compound; space group; method; remark; result; observed
tetragonal Al2GaBN4; I-4, no. 82; LDA; -; enthalpy of formation -1.24 eV/atom; -
LiCu2Ni; P4/mmm; PBEsol+SOC; doubtful: it includes the strain energy of another functional's geometry; alloy formation enthalpy from the Pm-3m parent compounds LiCu3 and LiNi3 -5.969 meV per atom; -
rhombohedral AuYO2; R-3m, no. 166; r2SCAN; -; "length of lattice vector a 3.555 Å; length of lattice vector c 18.11 Å; calculated density 7.992 g cm⁻³; average nearest-neighbour interatomic distance 2.087 Å"; -
orthorhombic Ga2ScN3; Cmc2_1, no. 36; mBJ; -; calculated VBM–CBM gap 3.68 eV; -
trigonal WHfN; P31m, no. 157; r²SCAN+rVV10; -; enthalpy of formation -0.88 eV/atom; -
Ba6HfO8; Fm-3m; LDA; -; enthalpy of formation -3.24 eV/atom; -
tetragonal ordered Rb0.5K0.5MgSb; P4mm, no. 99; r2SCAN; doubtful; hole effective mass (harmonic mean over directions) 0.540 m_0; -
orthorhombic CuRhIr2; Pmm2, no. 25; r²SCAN+SOC; -; calculated VBM–CBM gap 0.00 eV; -
cubic PtCuTiMg; F-43m, no. 216; PBEsol; -; "near-Fermi-level density of states (DOS, window half-width ≈ 0.2 eV) 0.798 states/eV per atom; Fermi velocity averaged over the Fermi surface 3.134 10⁵ m/s; Voigt–Reuss–Hill shear modulus 51.47 GPa; Young's modulus E in the Hill approximation 138.0 GPa; Drude plasma energy ħω_p averaged over directions 3.924 eV; ρ0λ averaged over transport directions 10.74 10⁻¹⁶ Ω m²"; -
YCl; C2/m; HSE06+D3(BJ); -; cell volume per atom 26.8 Å³/atom; -
orthorhombic AlAgAu2; Cmmm, no. 65; r2SCAN; -; "near-Fermi-level density of states (DOS, window half-width ≈ 0.2 eV) 0.250 states/eV per atom; Fermi velocity averaged over the Fermi surface 11.62 10⁵ m/s; Drude plasma energy ħω_p averaged over directions 7.934 eV; ρ0λ averaged over transport directions 9.947 10⁻¹⁶ Ω m²"; -
monoclinic ordered Si0.5Sn0.5; Cm, no. 8; HSE06; doubtful; calculated Eg (direct) 0.531 eV; -
orthorhombic W2VC2N; Amm2, no. 38; r2SCAN; -; "near-Fermi-level density of states (DOS, window half-width ≈ 0.2 eV) 0.120 states/eV per atom; Drude plasma energy ħω_p averaged over directions 2.104 eV; ρ0λ averaged over transport directions 46.81 10⁻¹⁶ Ω m²"; -
orthorhombic tridymite (SiO2); C2221; HSE06+BSE; -; "exciton binding energy (lowest direct state) 1.425 eV; n at 589 nm including e–h interaction 1.558"; "SiO2 (quartz, P3121): refractive index 1.544 (optical frequencies); SiO2 (α-quartz, P3121): exciton binding energy 0.6 eV (single crystal, approximate, absorption edge minus first exciton peak)"
monoclinic Au6Sb3TeSe2; Cm, no. 8; PBEsol; -; enthalpy of formation -0.04 eV/atom; -
hexagonal Co3AlGe2; P6/mmm, no. 191; PBEsol+SOC; -; "near-Fermi-level density of states (DOS, window half-width ≈ 0.2 eV) 0.769 states/eV per atom; highest spin moment of any atom 0.069 μ_B; largest absolute orbital contribution to an atom's magnetic moment 0.007 μ_B"; -